Relaxed structures from a DFT study of the ligand transfer F* + Zn(CH3)2 → CH3* + ZnF(CH3), which hands CH3 to a top Hf atom (originally bonded to 6 F) on amorphous HfF4

They can include metastable forms and reference structures, such as a clean host or a free molecule. Learned potentials proposed many of the starting structures, and made any amorphous part.

A slab (C2F84H6Hf21Zn), relaxed in r2SCAN+rVV10 with the first 41 atoms held:
114
Lattice="11.8 0 0 0 11.8 0 0 0 27.5" pbc="T T F"
F 5.717 9.584 6
F 1.492 7.548 6.907
F 9.397 2.659 7.144
F 1.214 11.111 7.293
F 5.964 4.958 7.647
F 2.848 3.16 7.697
F 9.274 11.02 7.718
F 5.382 11.571 7.737
F 3.58 6.214 7.822
F 3.494 8.928 7.803
Hf 5.394 9.531 7.841
F 5.854 7.575 8.051
F 11.416 1.073 8.326
F 5.754 2.096 8.572
F 0.294 3.442 8.555
F 7.288 9.639 8.612
F 8.407 6.707 8.658
Hf 2.073 7.484 8.687
Hf 10.201 2.698 8.822
F 10.072 4.825 8.817
F 11.653 7.276 8.796
F 3.118 0.094 8.944
F 1.584 5.478 9.087
Hf 5.205 5.897 9.073
Hf 1.021 11.507 9.11
F 1.482 9.423 9.271
Hf 2.189 3.504 9.42
Hf 8.826 10.73 9.517
Hf 5.036 0.693 9.615
F 9.318 0.978 9.594
F 9.474 8.8 9.646
Hf 9.971 6.732 9.745
F 4.931 10.3 9.732
F 11.016 10.793 9.744
F 8.427 3.249 9.844
F 3.878 7.447 9.807
F 1.375 1.622 9.867
F 7.02 11.754 9.894
F 3.743 4.77 10.005
F 3.712 2.307 10.123
F 6.196 4.356 10.172
F 6.274 6.847 10.535
F 10.866 2.773 10.872
F 1.661 7.324 10.862
F 10.915 5.331 10.994
F 1.722 11.218 11.132
F 6.021 1.928 11.168
F 11.092 7.775 11.232
F 1.293 3.808 11.306
F 8.685 6.652 11.335
F 4.148 0.243 11.479
Hf 7.342 3.403 11.541
F 7.393 8.907 11.532
F 9.018 11.04 11.6
F 8.409 1.654 12.018
F 11.282 0.396 12.106
F 9.149 4.091 12.207
F 6.875 5.178 12.38
Hf 11.333 3.988 12.479
Hf 6.972 7.286 12.494
F 2.309 9.227 12.496
F 4.941 7.171 12.649
Hf 0.804 7.777 12.626
F 0.619 5.715 12.832
F 11.581 9.578 12.814
Hf 2.89 11.152 12.794
F 4.639 10.101 12.868
Hf 9.673 0.483 13.116
F 2.373 1.361 13.054
F 4.179 4.451 13.295
F 10.514 2.38 13.438
F 6.789 2.957 13.504
F 2.519 6.93 13.535
F 10.862 7.358 13.638
F 1.106 3.386 13.746
F 4.61 1.501 13.815
F 8.46 6.951 13.87
F 6.686 8.812 13.928
F 9.485 10.423 14.039
F 6.556 11.542 13.96
F 1.281 11.054 14.078
F 10.432 4.87 14.186
Hf 3.086 2.902 14.322
F 6.139 6.233 14.479
Hf 4.166 6.272 14.53
F 8.376 1.224 14.615
F 0.955 8.531 14.677
F 10.946 0.276 14.767
F 3.586 11.015 14.787
F 4.247 8.394 14.866
Hf 5.429 10.076 14.903
Hf 11.415 10.067 14.905
Hf 6.38 1.661 15.055
F 2.779 4.751 15.163
Hf 9.97 6.522 15.316
F 4.892 3.105 15.465
F 10.171 8.555 15.704
F 2.461 1.993 15.832
H 10.948 2.8 15.833
F 5.528 0.128 16.069
F 11.57 6.231 16.286
F 4.265 6.362 16.399
F 8.609 5.992 16.498
F 6.222 9.451 16.488
F 7.116 2.35 16.627
F 0.165 10.394 16.663
C 10.822 3.017 16.895
H 9.923 3.63 17.018
H 10.621 2.064 17.392
Zn 0.59 3.846 17.64
H 3.063 4.143 18.077
H 2.218 5.679 18.214
C 2.147 4.614 18.44
H 2.127 4.502 19.527

A slab (C2F84H6Hf21Zn), relaxed in r2SCAN+rVV10 with the first 41 atoms held:
114
Lattice="11.8 0 0 0 11.8 0 0 0 27.5" pbc="T T F"
F 5.717 9.584 6
F 1.492 7.548 6.907
F 9.397 2.659 7.144
F 1.214 11.111 7.293
F 5.964 4.958 7.647
F 2.848 3.16 7.697
F 9.274 11.02 7.718
F 5.382 11.571 7.737
F 3.58 6.214 7.822
F 3.494 8.928 7.803
Hf 5.394 9.531 7.841
F 5.854 7.575 8.051
F 11.416 1.073 8.326
F 5.754 2.096 8.572
F 0.294 3.442 8.555
F 7.288 9.639 8.612
F 8.407 6.707 8.658
Hf 2.073 7.484 8.687
Hf 10.201 2.698 8.822
F 10.072 4.825 8.817
F 11.653 7.276 8.796
F 3.118 0.094 8.944
F 1.584 5.478 9.087
Hf 5.205 5.897 9.073
Hf 1.021 11.507 9.11
F 1.482 9.423 9.271
Hf 2.189 3.504 9.42
Hf 8.826 10.73 9.517
Hf 5.036 0.693 9.615
F 9.318 0.978 9.594
F 9.474 8.8 9.646
Hf 9.971 6.732 9.745
F 4.931 10.3 9.732
F 11.016 10.793 9.744
F 8.427 3.249 9.844
F 3.878 7.447 9.807
F 1.375 1.622 9.867
F 7.02 11.754 9.894
F 3.743 4.77 10.005
F 3.712 2.307 10.123
F 6.196 4.356 10.172
F 6.272 6.847 10.536
F 10.865 2.773 10.873
F 1.663 7.327 10.864
F 10.913 5.329 10.995
F 1.721 11.216 11.131
F 6.022 1.929 11.169
F 11.092 7.772 11.234
F 1.294 3.806 11.308
F 8.682 6.652 11.334
F 4.147 0.241 11.478
Hf 7.343 3.405 11.54
F 7.392 8.908 11.531
F 9.022 11.044 11.599
F 8.409 1.655 12.017
F 11.288 0.4 12.106
F 9.148 4.091 12.21
F 6.874 5.179 12.381
Hf 11.335 3.988 12.481
Hf 6.97 7.288 12.493
F 2.307 9.228 12.499
F 4.937 7.17 12.649
Hf 0.804 7.778 12.629
F 0.624 5.716 12.827
F 11.578 9.577 12.813
Hf 2.885 11.155 12.794
F 4.633 10.099 12.869
F 2.371 1.363 13.048
Hf 9.677 0.487 13.114
F 4.185 4.452 13.299
F 10.514 2.384 13.443
F 6.793 2.958 13.505
F 2.518 6.931 13.546
F 10.865 7.356 13.641
F 4.61 1.504 13.805
F 1.106 3.387 13.75
F 8.459 6.961 13.867
F 6.681 8.818 13.925
F 9.482 10.429 14.033
F 6.542 11.545 13.955
F 1.275 11.058 14.076
F 10.437 4.881 14.18
Hf 3.08 2.901 14.328
F 6.144 6.245 14.474
Hf 4.169 6.267 14.529
F 8.366 1.215 14.612
F 0.951 8.536 14.679
F 10.94 0.28 14.772
F 3.581 11.013 14.787
F 4.247 8.389 14.874
Hf 5.422 10.073 14.904
Hf 11.409 10.069 14.905
Hf 6.368 1.652 15.043
F 2.787 4.745 15.174
Hf 9.968 6.526 15.317
F 4.905 3.104 15.461
F 10.15 8.564 15.693
F 2.504 1.95 15.824
H 9.93 2.995 15.873
F 5.52 0.128 16.069
F 11.552 6.273 16.302
F 4.278 6.347 16.399
F 8.592 5.968 16.484
F 6.228 9.458 16.486
F 7.112 2.33 16.63
F 0.149 10.394 16.666
H 11.213 3.732 16.848
C 10.328 3.09 16.886
H 10.67 2.095 17.184
Zn 8.983 3.714 18.119
H 6.693 4.115 19.07
C 7.711 4.302 19.419
H 7.808 5.375 19.598
H 7.838 3.791 20.375

A slab (C2F84H6Hf21Zn), relaxed in r2SCAN+rVV10 with the first 41 atoms held:
114
Lattice="11.8 0 0 0 11.8 0 0 0 27.5" pbc="T T F"
F 5.717 9.584 6
F 1.492 7.548 6.907
F 9.397 2.659 7.144
F 1.214 11.111 7.293
F 5.964 4.958 7.647
F 2.848 3.16 7.697
F 9.274 11.02 7.718
F 5.382 11.571 7.737
F 3.58 6.214 7.822
F 3.494 8.928 7.803
Hf 5.394 9.531 7.841
F 5.854 7.575 8.051
F 11.416 1.073 8.326
F 5.754 2.096 8.572
F 0.294 3.442 8.555
F 7.288 9.639 8.612
F 8.407 6.707 8.658
Hf 2.073 7.484 8.687
Hf 10.201 2.698 8.822
F 10.072 4.825 8.817
F 11.653 7.276 8.796
F 3.118 0.094 8.944
F 1.584 5.478 9.087
Hf 5.205 5.897 9.073
Hf 1.021 11.507 9.11
F 1.482 9.423 9.271
Hf 2.189 3.504 9.42
Hf 8.826 10.73 9.517
Hf 5.036 0.693 9.615
F 9.318 0.978 9.594
F 9.474 8.8 9.646
Hf 9.971 6.732 9.745
F 4.931 10.3 9.732
F 11.016 10.793 9.744
F 8.427 3.249 9.844
F 3.878 7.447 9.807
F 1.375 1.622 9.867
F 7.02 11.754 9.894
F 3.743 4.77 10.005
F 3.712 2.307 10.123
F 6.196 4.356 10.172
F 6.273 6.847 10.535
F 10.865 2.773 10.873
F 1.663 7.325 10.863
F 10.912 5.33 10.995
F 1.723 11.214 11.131
F 6.021 1.928 11.168
F 11.093 7.775 11.231
F 1.293 3.808 11.306
F 8.684 6.656 11.336
F 4.149 0.241 11.477
Hf 7.342 3.403 11.541
F 7.389 8.909 11.534
F 9.023 11.043 11.6
F 8.41 1.655 12.017
F 11.287 0.401 12.106
F 9.147 4.091 12.208
F 6.875 5.179 12.381
Hf 11.333 3.988 12.481
Hf 6.969 7.288 12.494
F 2.31 9.227 12.498
F 4.939 7.169 12.65
Hf 0.805 7.778 12.626
F 0.621 5.716 12.829
F 11.582 9.578 12.812
Hf 2.889 11.153 12.793
F 4.637 10.099 12.869
F 2.37 1.361 13.042
Hf 9.677 0.488 13.116
F 4.179 4.455 13.293
F 10.512 2.385 13.444
F 6.789 2.956 13.504
F 2.518 6.929 13.542
F 10.862 7.36 13.636
F 1.106 3.385 13.745
F 4.607 1.497 13.806
F 8.455 6.955 13.874
F 6.682 8.812 13.931
F 9.487 10.425 14.035
F 6.548 11.539 13.96
F 1.279 11.057 14.075
F 10.433 4.88 14.18
Hf 3.082 2.898 14.319
F 6.138 6.234 14.481
Hf 4.164 6.265 14.53
F 8.369 1.216 14.61
F 0.952 8.533 14.679
F 10.947 0.279 14.767
F 3.581 11.009 14.787
F 4.247 8.387 14.872
Hf 5.423 10.073 14.905
Hf 11.414 10.071 14.904
Hf 6.372 1.654 15.049
F 2.783 4.742 15.168
Hf 9.968 6.528 15.313
F 4.895 3.103 15.455
F 10.165 8.558 15.702
F 2.482 1.961 15.817
F 5.517 0.127 16.068
H 9.739 3.082 16.106
H 11.507 3.017 16.228
F 11.553 6.227 16.298
F 4.261 6.348 16.401
F 8.625 5.94 16.496
F 6.217 9.453 16.492
F 7.111 2.341 16.624
F 0.16 10.397 16.664
C 10.576 2.96 16.799
H 10.507 1.947 17.205
Zn 10.526 4.251 18.222
H 11.286 6.255 19.54
C 10.478 5.527 19.644
H 9.531 6.072 19.643
H 10.584 5.051 20.621

A slab (CF83H3Hf21), relaxed in r2SCAN+rVV10 with the first 41 atoms held:
108
Lattice="11.8 0 0 0 11.8 0 0 0 27.5" pbc="T T F"
F 5.717 9.584 6
F 1.492 7.548 6.907
F 9.397 2.659 7.144
F 1.214 11.111 7.293
F 5.964 4.958 7.647
F 2.848 3.16 7.697
F 9.274 11.02 7.718
F 5.382 11.571 7.737
F 3.58 6.214 7.822
F 3.494 8.928 7.803
Hf 5.394 9.531 7.841
F 5.854 7.575 8.051
F 11.416 1.073 8.326
F 5.754 2.096 8.572
F 0.294 3.442 8.555
F 7.288 9.639 8.612
F 8.407 6.707 8.658
Hf 2.073 7.484 8.687
Hf 10.201 2.698 8.822
F 10.072 4.825 8.817
F 11.653 7.276 8.796
F 3.118 0.094 8.944
F 1.584 5.478 9.087
Hf 5.205 5.897 9.073
Hf 1.021 11.507 9.11
F 1.482 9.423 9.271
Hf 2.189 3.504 9.42
Hf 8.826 10.73 9.517
Hf 5.036 0.693 9.615
F 9.318 0.978 9.594
F 9.474 8.8 9.646
Hf 9.971 6.732 9.745
F 4.931 10.3 9.732
F 11.016 10.793 9.744
F 8.427 3.249 9.844
F 3.878 7.447 9.807
F 1.375 1.622 9.867
F 7.02 11.754 9.894
F 3.743 4.77 10.005
F 3.712 2.307 10.123
F 6.196 4.356 10.172
F 6.254 6.862 10.546
F 10.857 2.777 10.878
F 1.644 7.31 10.86
F 10.917 5.344 11.004
F 1.729 11.204 11.127
F 6.025 1.933 11.164
F 11.088 7.8 11.202
F 1.275 3.83 11.302
F 8.7 6.645 11.34
F 4.161 0.222 11.477
F 7.43 8.935 11.464
Hf 7.338 3.415 11.552
F 9.026 11.046 11.6
F 8.41 1.663 12.023
F 11.287 0.413 12.108
F 9.145 4.103 12.208
F 6.867 5.192 12.409
Hf 7.031 7.319 12.444
Hf 11.319 3.984 12.492
F 2.297 9.205 12.491
Hf 0.77 7.763 12.623
F 11.594 9.593 12.807
F 4.65 10.052 12.849
Hf 2.902 11.117 12.786
F 0.571 5.719 12.894
F 5.081 7.048 12.855
F 2.352 1.315 13.026
Hf 9.675 0.484 13.117
F 4.023 4.397 13.294
F 10.49 2.384 13.461
F 6.772 2.949 13.502
F 2.526 6.912 13.471
F 10.745 7.401 13.564
F 1.083 3.354 13.738
F 4.601 1.462 13.786
F 8.343 6.837 13.911
F 6.743 8.803 13.896
F 6.551 11.53 13.923
F 9.491 10.419 14.041
F 1.311 11.013 14.097
F 10.416 4.846 14.217
Hf 3.054 2.832 14.321
F 8.368 1.201 14.614
Hf 4.042 6.217 14.667
F 0.915 8.464 14.665
F 10.959 0.271 14.763
F 3.622 10.989 14.771
F 5.887 5.78 14.901
F 4.31 8.374 14.874
Hf 5.461 10.048 14.884
Hf 11.422 10.056 14.9
Hf 6.359 1.639 15.035
F 2.755 4.637 15.269
Hf 9.993 6.518 15.342
F 4.85 3.018 15.48
F 10.206 8.551 15.714
F 2.433 1.863 15.799
F 5.56 0.088 16.064
F 11.521 6.138 16.365
F 6.311 9.427 16.446
H 7.89 5.132 16.522
F 3.728 6.578 16.485
F 7.119 2.368 16.585
C 8.393 6.083 16.737
H 7.608 6.847 16.732
F 0.194 10.386 16.65
H 8.792 6.015 17.756

A slab (C2F84H6Hf21Zn), relaxed in r2SCAN+rVV10 with the first 41 atoms held:
114
Lattice="11.8 0 0 0 11.8 0 0 0 27.5" pbc="T T F"
F 5.717 9.584 6
F 1.492 7.548 6.907
F 9.397 2.659 7.144
F 1.214 11.111 7.293
F 5.964 4.958 7.647
F 2.848 3.16 7.697
F 9.274 11.02 7.718
F 5.382 11.571 7.737
F 3.58 6.214 7.822
F 3.494 8.928 7.803
Hf 5.394 9.531 7.841
F 5.854 7.575 8.051
F 11.416 1.073 8.326
F 5.754 2.096 8.572
F 0.294 3.442 8.555
F 7.288 9.639 8.612
F 8.407 6.707 8.658
Hf 2.073 7.484 8.687
Hf 10.201 2.698 8.822
F 10.072 4.825 8.817
F 11.653 7.276 8.796
F 3.118 0.094 8.944
F 1.584 5.478 9.087
Hf 5.205 5.897 9.073
Hf 1.021 11.507 9.11
F 1.482 9.423 9.271
Hf 2.189 3.504 9.42
Hf 8.826 10.73 9.517
Hf 5.036 0.693 9.615
F 9.318 0.978 9.594
F 9.474 8.8 9.646
Hf 9.971 6.732 9.745
F 4.931 10.3 9.732
F 11.016 10.793 9.744
F 8.427 3.249 9.844
F 3.878 7.447 9.807
F 1.375 1.622 9.867
F 7.02 11.754 9.894
F 3.743 4.77 10.005
F 3.712 2.307 10.123
F 6.196 4.356 10.172
F 6.272 6.846 10.543
F 10.863 2.772 10.875
F 1.663 7.325 10.861
F 10.9 5.328 10.999
F 1.725 11.21 11.131
F 6.019 1.923 11.165
F 11.094 7.777 11.229
F 1.287 3.814 11.304
F 8.68 6.664 11.338
F 4.151 0.234 11.473
Hf 7.34 3.397 11.541
F 7.371 8.913 11.585
F 9.019 11.044 11.59
F 8.415 1.652 12.006
F 11.289 0.407 12.098
F 9.145 4.084 12.219
F 6.876 5.168 12.386
Hf 11.331 3.984 12.483
Hf 6.966 7.275 12.514
F 2.324 9.224 12.501
Hf 0.805 7.78 12.624
F 4.936 7.157 12.652
F 0.595 5.718 12.836
F 11.6 9.583 12.811
Hf 2.89 11.155 12.792
F 4.65 10.112 12.887
F 2.374 1.369 13.018
Hf 9.68 0.483 13.108
F 4.174 4.438 13.284
F 10.522 2.38 13.454
F 6.762 2.929 13.494
F 2.507 6.902 13.522
F 10.851 7.373 13.63
F 1.111 3.386 13.745
F 4.602 1.44 13.821
F 8.456 6.936 13.883
F 6.672 8.784 14.001
F 9.512 10.407 13.983
F 6.573 11.496 14.006
F 1.271 11.078 14.056
F 10.43 4.854 14.206
Hf 3.089 2.882 14.313
F 6.129 6.217 14.482
Hf 4.153 6.256 14.526
F 8.376 1.244 14.583
F 0.96 8.532 14.668
F 10.934 0.279 14.777
F 4.2 8.373 14.827
F 3.555 10.979 14.8
Hf 5.387 10.052 14.928
Hf 11.422 10.075 14.908
Hf 6.38 1.62 15.05
F 2.797 4.723 15.176
Hf 9.991 6.53 15.315
F 4.899 3.076 15.442
F 10.195 8.559 15.718
F 2.481 1.932 15.8
F 5.507 0.099 16.083
H 8.419 10.71 16.097
F 11.589 6.216 16.264
F 4.255 6.363 16.396
F 8.637 6.021 16.517
F 7.104 2.329 16.621
F 5.963 9.357 16.592
F 0.271 10.385 16.637
C 8.624 10.892 17.158
H 9.697 11.071 17.277
H 8.121 0.019 17.446
Zn 8.004 9.393 18.206
H 7.114 7.092 18.628
C 7.456 7.906 19.27
H 8.261 7.527 19.902
H 6.625 8.192 19.919

A slab (C2F84H6Hf21Zn), relaxed in r2SCAN+rVV10 with the first 41 atoms held:
114
Lattice="11.8 0 0 0 11.8 0 0 0 27.5" pbc="T T F"
F 5.717 9.584 6
F 1.492 7.548 6.907
F 9.397 2.659 7.144
F 1.214 11.111 7.293
F 5.964 4.958 7.647
F 2.848 3.16 7.697
F 9.274 11.02 7.718
F 5.382 11.571 7.737
F 3.58 6.214 7.822
F 3.494 8.928 7.803
Hf 5.394 9.531 7.841
F 5.854 7.575 8.051
F 11.416 1.073 8.326
F 5.754 2.096 8.572
F 0.294 3.442 8.555
F 7.288 9.639 8.612
F 8.407 6.707 8.658
Hf 2.073 7.484 8.687
Hf 10.201 2.698 8.822
F 10.072 4.825 8.817
F 11.653 7.276 8.796
F 3.118 0.094 8.944
F 1.584 5.478 9.087
Hf 5.205 5.897 9.073
Hf 1.021 11.507 9.11
F 1.482 9.423 9.271
Hf 2.189 3.504 9.42
Hf 8.826 10.73 9.517
Hf 5.036 0.693 9.615
F 9.318 0.978 9.594
F 9.474 8.8 9.646
Hf 9.971 6.732 9.745
F 4.931 10.3 9.732
F 11.016 10.793 9.744
F 8.427 3.249 9.844
F 3.878 7.447 9.807
F 1.375 1.622 9.867
F 7.02 11.754 9.894
F 3.743 4.77 10.005
F 3.712 2.307 10.123
F 6.196 4.356 10.172
F 6.259 6.866 10.52
F 10.85 2.775 10.876
F 1.623 7.4 10.873
F 10.876 5.307 10.992
F 1.724 11.221 11.126
F 6.029 1.923 11.154
F 1.309 3.758 11.311
F 8.626 6.602 11.27
F 11.016 7.714 11.35
F 4.153 0.251 11.489
Hf 7.353 3.399 11.542
F 7.388 8.935 11.479
F 9.037 11.055 11.591
F 8.422 1.655 12.034
F 11.31 0.381 12.104
F 9.138 4.074 12.254
F 6.862 5.176 12.378
Hf 6.987 7.305 12.434
Hf 11.358 4.008 12.492
F 2.312 9.242 12.518
F 4.914 7.147 12.621
F 0.708 5.721 12.695
Hf 0.791 7.777 12.694
Hf 2.86 11.18 12.788
F 11.536 9.545 12.88
F 4.648 10.119 12.875
Hf 9.708 0.495 13.118
F 2.423 1.424 13.052
F 4.217 4.486 13.292
F 10.593 2.377 13.456
F 6.729 2.899 13.471
F 2.521 6.915 13.623
F 8.564 7.104 13.682
F 1.214 3.478 13.791
F 4.603 1.432 13.932
F 11.045 7.255 13.921
F 6.681 8.85 13.881
F 6.582 11.551 13.948
F 9.468 10.476 14.03
F 1.258 11.159 14.004
F 10.594 4.906 14.138
Hf 3.136 2.929 14.354
F 6.245 6.357 14.392
Hf 4.243 6.291 14.471
F 8.394 1.274 14.633
F 1.073 8.655 14.7
F 10.927 0.298 14.812
H 7.907 4.453 14.841
F 4.239 8.381 14.836
Hf 5.412 10.086 14.838
F 3.556 10.955 14.795
Hf 11.43 10.083 14.968
Hf 6.417 1.634 15.081
F 2.966 4.807 15.27
Hf 9.681 6.463 15.384
F 5 3.14 15.455
C 8.472 4.639 15.761
F 10.235 8.715 15.766
F 2.543 2.041 15.88
H 9.106 3.769 15.952
F 5.571 11.798 16.06
F 8.132 7.362 16.345
F 4.698 6.403 16.355
F 6.097 9.227 16.464
H 7.754 4.722 16.581
F 0.347 10.526 16.646
F 10.976 6.219 16.728
F 7.018 2.044 16.804
Zn 6.536 7.395 17.454
C 5.994 7.009 19.248
H 6.009 5.932 19.412
H 4.98 7.374 19.4
H 6.661 7.486 19.966
